DFT results

| formula | symmetry | system | measured | theory | result |
|---|---|---|---|---|---|
| nickel disilicide (NiSi2) | Fm-3m | (111)-oriented surface, 9.3 Å slab | NiSi2 (Fm-3m): work function 5.03 eV | PBEsol | vacuum work function 4.53 eV |
| GaAl3Co4 | Im-3m | - | - | r²SCAN | bulk modulus K 200 GPa |
| Si4GeC3 | P-43m | Ge-site P, sublattice concentration 1/4 | - | LDA | DOS near E_F (about ±0.4 eV) 0.047 states/eV per atom |
| HfTiGe2Si2 | F222 | Zr substituting for Ti, 1 in 6 | - | r²SCAN | DOS near E_F (about ±0.4 eV) 0.324 states/eV per atom |
| Li2ScTa | Pmm2 | - | - | PBE | heat of formation 0.40 eV/atom |
| (111)-oriented Pd3Co surface | Pm-3m | 6.7 Å slab | - | AM05 | DOS near E_F (about ±0.2 eV) 1.573 states/eV per atom; spin polarization near the Fermi level -75.29 %; largest local spin magnetic moment μ_spin 2.151 Bohr magnetons |
| (11-20)-oriented AlInCu2O4 surface | P-3m1 | 7.7 Å slab | - | MACE-MPA-0 (machine-learned potential) | surface energy per unit area 0.71 J/m^2 |
| zinc-blende GaSb | F-43m | (110) surface, 8.8 Å film | ionisation energy 4.76 eV (single crystal, (110) face, photoelectric threshold) | PBEsol | IP 4.47 eV |
| Si4Ge3Sn | P3m1 | Sn-site Sb, sublattice concentration 1/4 | - | GFN1-xTB (tight binding) | DOS near E_F (about ±0.4 eV) 0.197 states/eV per atom |
| rock-salt ScS | Fm-3m | (110) surface, 3.6 Å film | - | r²SCAN | vacuum work function 2.99 eV |
| (101)-oriented Cu2BaAs2 surface | I4/mmm | 11.8 Å slab | - | PBEsol | vacuum work function 4.44 eV |
| Ga5BiAl2O12 | R3 | - | - | SevenNet-l3i5 (machine-learned potential) | bulk modulus K 167 GPa |